Calculated properties

Compound  Symmetry  Case  Functional  Remark  Result
Mg$_3$Hg$_2$Se$_5$  R3m, No. 160  at the lattice parameters of Cd$_3$Hg$_2$Se$_5$  PET-OMAD-S (machine-learned potential)  -  min. optical phonon freq. at Γ (imag. as negative) 17.90 cm^-1
Sr$_3$HgF$_8$  Pm$\bar{3}$m, No. 221  -  TASK  -  CBM effective mass 1.08 m_0
Cs$_2$K$_2$ZnAs$_2$  R$\bar{3}$m, No. 166  -  DD-r²SCANH  -  calculated minimum vertical band gap 2.212 eV
RbLiTeI$_6$  P312, No. 149  -  PET-MAD-S 1.6 (machine-learned potential)  -  Hill-averaged shear modulus G$_H$ 6.70 GPa; Hill Young's modulus E$_H$ 16.59 GPa; elastic stiffness constant C$_{11}$ 19.24 GPa; elastic stiffness constant C$_{12}$ 6.24 GPa; elastic stiffness constant C$_{13}$ 6.06 GPa; elastic stiffness constant C$_{33}$ 19.92 GPa
CaLaTi2O6  R32  -  PBEsol  -  formation energy -3.31 eV/atom
Ta$_5$Pd$_2$  I4/mmm, No. 139  -  LDA  doubtful: it includes the strain energy of another functional's geometry  formation energy -0.21 eV/atom
Rh3Sn  P63/mmc  -  AM05  -  mean atomic volume 14.8 Å^3/atom
Mg5Si  P-62m  -  r2SCAN  -  density 2.002 g/cm^3; mean distance to the closest neighbouring atom 3.012 Å; a-axis length 5.306 Å; c lattice constant 5.088 Å; ⟨d⟩ from the Mg site to its 12 NNs 3.085 Å
CdBiP  C2  -  PET-MAD-S 1.6 (machine-learned potential)  -  min. optical phonon freq. at Γ (imag. as negative) 40.76 cm^-1
AuCu$_4$  I4/m, No. 87  -  PBEsol  -  elastic stiffness constant C$_{33}$ 201.6 GPa; elastic stiffness constant C$_{44}$ 75.83 GPa; Poisson's ratio ν$_H$ in the Hill approximation 0.370; longitudinal wave speed c$_L$ in a polycrystal 4.431 km/s; polycrystalline shear wave velocity 2.014 km/s; Debye temperature from elastic constants 291.0 K
Ga3Al2N5  I-4m2  -  PBEsol  -  mean atomic volume 11.0 Å^3/atom
Co4PtAl5  P4/mmm  -  optB88-vdW  doubtful: it includes the strain energy of another functional's geometry  formation energy -0.65 eV/atom